Computed values

1. Bi$_5$Hg$_2$Li$_5$ [#99]: r2SCAN+rVV10 α$_{sol}$ (flat surface) 18 %, plasmonic quality factor −ε$_1$/ε$_2$ at 633 nm 1.63, optical reflectance for 633 nm light 83 %, daylight transmittance at a film thickness of 10 nm 28 %, variation of reflectance R with polarisation at 633 nm 14 points
2. LiSrBi2Br [Cmcm]: r2SCAN+rVV10 α$_{sol}$ (flat surface) 35 %, plasmonic quality factor −ε$_1$/ε$_2$ at 633 nm 2.53, optical reflectance for 633 nm light 67 %, daylight transmittance at a film thickness of 10 nm 81 %, variation of reflectance R with polarisation at 633 nm 68 points
3. SnSrGe [#63]: r²SCAN α$_{sol}$ (flat surface) 44 %, plasmonic quality factor −ε$_1$/ε$_2$ at 532 nm 0.00, optical reflectance for 532 nm light 49 %, daylight transmittance at a film thickness of 10 nm 50 %, variation of reflectance R with polarisation at 532 nm 37 points
4. InCd$_2$Li$_2$ [#166]: r²SCAN α$_{sol}$ (flat surface) 24 %, plasmonic quality factor −ε$_1$/ε$_2$ at 300 nm 2.18, optical reflectance for 300 nm light 77 %, daylight transmittance at a film thickness of 10 nm 21 %, variation of reflectance R with polarisation at 300 nm 12 points, intermediate principal plasma energy normalized to the largest 0.84
5. ScNbC2 [R-3m]: r²SCAN α$_{sol}$ (flat surface) 50 %, plasmonic quality factor −ε$_1$/ε$_2$ at 633 nm 0.00, optical reflectance for 633 nm light 48 %, daylight transmittance at a film thickness of 10 nm 29 %, variation of reflectance R with polarisation at 633 nm 6 points, intermediate principal plasma energy normalized to the largest 1
6. LuGe2 [Cmcm]: r2SCAN+rVV10 α$_{sol}$ (flat surface) 36 %, plasmonic quality factor −ε$_1$/ε$_2$ at 633 nm 0.43, optical reflectance for 633 nm light 60 %, daylight transmittance at a film thickness of 10 nm 30 %, variation of reflectance R with polarisation at 633 nm 13 points, intermediate principal plasma energy normalized to the largest 0.87
7. Pt$_2$Ra [#227]: r²SCAN α$_{sol}$ (flat surface) 49 %, plasmonic quality factor −ε$_1$/ε$_2$ at 633 nm 0.00, optical reflectance for 633 nm light 54 %, daylight transmittance at a film thickness of 10 nm 20 %, variation of reflectance R with polarisation at 633 nm 0 points, intermediate principal plasma energy normalized to the largest 1
8. AlPt$_2$Mg [#123]: r²SCAN α$_{sol}$ (flat surface) 36 %, plasmonic quality factor −ε$_1$/ε$_2$ at 250 nm 0.02, optical reflectance for 250 nm light 34 %, daylight transmittance at a film thickness of 10 nm 29 %, variation of reflectance R with polarisation at 250 nm 7 points, intermediate principal plasma energy normalized to the largest 0.84
9. InPd$_2$Ca [#225]: r²SCAN α$_{sol}$ (flat surface) 29 %, plasmonic quality factor −ε$_1$/ε$_2$ at 633 nm 1.15, optical reflectance for 633 nm light 67 %, daylight transmittance at a film thickness of 10 nm 51 %, variation of reflectance R with polarisation at 633 nm 0 points
10. Tl$_6$SrBa [#123]: r²SCAN α$_{sol}$ (flat surface) 18 %, plasmonic quality factor −ε$_1$/ε$_2$ at 633 nm 2.16, optical reflectance for 633 nm light 83 %, daylight transmittance at a film thickness of 10 nm 41 %, variation of reflectance R with polarisation at 633 nm 0 points
11. AlB2-type Ga$_2$Ca [#191]: r²SCAN α$_{sol}$ (flat surface) 50 %, plasmonic quality factor −ε$_1$/ε$_2$ at 633 nm 0.00, optical reflectance for 633 nm light 55 %, daylight transmittance at a film thickness of 10 nm 29 %
12. Rh$_2$HfLi [#225]: r²SCAN α$_{sol}$ (flat surface) 39 %, plasmonic quality factor −ε$_1$/ε$_2$ at 633 nm 0.71, optical reflectance for 633 nm light 64 %, daylight transmittance at a film thickness of 10 nm 40 %, variation of reflectance R with polarisation at 633 nm 0 points, intermediate principal plasma energy normalized to the largest 1
13. Al$_3$Li [#139]: r²SCAN α$_{sol}$ (flat surface) 20 %, plasmonic quality factor −ε$_1$/ε$_2$ at 300 nm 2.91, optical reflectance for 300 nm light 84 %, daylight transmittance at a film thickness of 10 nm 9 %, variation of reflectance R with polarisation at 300 nm 0 points
14. CdI2-type ZrTe$_2$: r2SCAN+rVV10 α$_{sol}$ (flat surface) 57 %, plasmonic quality factor −ε$_1$/ε$_2$ at 633 nm 0.25, optical reflectance for 633 nm light 49 %, daylight transmittance at a film thickness of 10 nm 57 %, variation of reflectance R with polarisation at 633 nm 31 points, mean imaginary relative permittivity ε″ due to interband transitions in the 800–2500 nm range 15.0
15. GaCa [#63]: r²SCAN α$_{sol}$ (flat surface) 41 %, plasmonic quality factor −ε$_1$/ε$_2$ at 633 nm 0.36, optical reflectance for 633 nm light 62 %, daylight transmittance at a film thickness of 10 nm 33 %
16. Cu$_2$Li$_5$Ge$_2$ [#164]: r2SCAN+rVV10 α$_{sol}$ (flat surface) 43 %, plasmonic quality factor −ε$_1$/ε$_2$ at 633 nm 0.45, optical reflectance for 633 nm light 62 %
17. Bi$_2$Pd$_2$Ba [#129]: r2SCAN+rVV10 α$_{sol}$ (flat surface) 43 %, plasmonic quality factor −ε$_1$/ε$_2$ at 1550 nm 0.84, optical reflectance for 1550 nm light 79 %, variation of reflectance R with polarisation at 1550 nm 7 points
18. GaZnCa [#187]: r²SCAN α$_{sol}$ (flat surface) 35 %, plasmonic quality factor −ε$_1$/ε$_2$ at 800 nm 0.11, optical reflectance for 800 nm light 71 %, daylight transmittance at a film thickness of 10 nm 29 %, variation of reflectance R with polarisation at 800 nm 35 points, intermediate principal plasma energy normalized to the largest 0.57
19. 1T-TaS$_2$ [#164]: r²SCAN α$_{sol}$ (flat surface) 55 %, plasmonic quality factor −ε$_1$/ε$_2$ at 1550 nm 3.03, optical reflectance for 1550 nm light 65 %, variation of reflectance R with polarisation at 1550 nm 79 points, intermediate principal plasma energy normalized to the largest 1
20. CaGaSi [P63/mmc]: r²SCAN α$_{sol}$ (flat surface) 54 %, plasmonic quality factor −ε$_1$/ε$_2$ at 555 nm 0.00, optical reflectance for 555 nm light 35 %, daylight transmittance at a film thickness of 10 nm 42 %, variation of reflectance R with polarisation at 555 nm 19 points, intermediate principal plasma energy normalized to the largest 1
21. ZrAsTe [P4/nmm]: r2SCAN+rVV10 α$_{sol}$ (flat surface) 48 %, plasmonic quality factor −ε$_1$/ε$_2$ at 633 nm 0.00, optical reflectance for 633 nm light 51 %
22. Sn$_6$Cu$_8$Li$_{15}$ [#147]: r²SCAN α$_{sol}$ (flat surface) 39 %, plasmonic quality factor −ε$_1$/ε$_2$ at 633 nm 0.00, optical reflectance for 633 nm light 44 %, daylight transmittance at a film thickness of 10 nm 33 %, variation of reflectance R with polarisation at 633 nm 0 points, intermediate principal plasma energy normalized to the largest 1
23. MgAl2 [I41/amd]: r²SCAN α$_{sol}$ (flat surface) 13 %, plasmonic quality factor −ε$_1$/ε$_2$ at 633 nm 1.43, optical reflectance for 633 nm light 85 %, daylight transmittance at a film thickness of 10 nm 10 %
24. ZnTe [Cmcm]: r2SCAN+rVV10 α$_{sol}$ (flat surface) 63 %, plasmonic quality factor −ε$_1$/ε$_2$ at 633 nm 0.00, optical reflectance for 633 nm light 34 %, daylight transmittance at a film thickness of 10 nm 41 %, variation of reflectance R with polarisation at 633 nm 7 points